Calculated properties

ordered Lu2Pt2Al0.5Ga0.5 (C2/m, #12)
functional: HISS
near-Fermi-level density of states (DOS, window half-width ≈ 0.4 eV): 0.435 states/eV per atom
enthalpy of mixing ΔH_mix from the Immm end members Lu2Pt2Al and Lu2Pt2Ga: -2.263 meV atom⁻¹

ZrCuSn (P63mc, #186), +1.5% equibiaxial strain in (0001)
functional: DFT-LDA
E_strained − E_unstrained: 5.695 meV atom⁻¹
half-trace of the in-plane stress tensor (compression negative): 3.549 GPa

CaIn2PbBr6 (R3, #146), +3% uniaxial strain parallel to [0001]
functional: sX-LDA
calculated energy gap: 3.39 eV

tetragonal diiron boride
functional: r²SCAN
ΔHf: -0.24 eV/atom
lab value: formation enthalpy = -71.13 kJ/mol, or -0.2457 eV/atom (298 K)

BaCaMg (I4mm, #107), -1% equibiaxial strain in (110)
functional: r²SCAN
lowest optical-branch frequency at the BZ center (negative for an imaginary mode): 87.95 cm-1

La2MnO2 (I4/mmm, #139)
functional: r²SCAN
remark: not the ground state; doubtful: it relaxed to a cell whose proportions differ from the given one's by over 8%
cell volume per atom: 24.6 A^3/atom

ThOHBr (R-3m, #166)
functional: r2SCAN+D4
calculated energy gap: 3.74 eV

Cs2KMoBrF5 (I4mm, #107), +1.5% equibiaxial strain in (001)
functional: HSE
remark: without LO-TO splitting
highest optical phonon frequency at Γ: 477 cm-1

Li2CrO2 (P-3m1, #164)
functional: HSE
remark: not the ground state
cell volume per atom: 12.7 A^3/atom

BaPtH4 (Immm)
functional: r²SCAN
hole effective mass (harmonic mean over directions): 0.622 m_e

ordered Hg0.5Zn0.5Te (I-42d, #122), under 4.5 GPa pressure
functional: MACE-MPA-0 (machine-learned potential)
cell volume per atom: 30.4 A^3/atom

RbYS2 (R3m, #160)
functional: GGA-PBEsol
remark: without LO-TO splitting
highest optical phonon frequency at Γ: 269 cm-1

α2-Ti3Ga
functional: TM
calculated energy gap: 0.00 eV

YAgSn2S4 (P2/m, #10)
functional: GGA-PBEsol
GH: 26.44 GPa
Hill-averaged Young's modulus: 70.44 GPa
Poisson's ratio νH in the Hill approximation: 0.332
longitudinal wave speed cL in a polycrystal: 4.474 km s⁻¹
vt (polycrystal): 2.243 km s⁻¹

Mn3AgAs (P-4m2, #115)
functional: MS1
cell volume per atom: 20.6 A^3/atom

Ca2NiCu (Amm2, #38)
functional: MACE-MPA-0 (machine-learned potential)
lowest optical-branch frequency at the BZ center (negative for an imaginary mode): 115.1 cm-1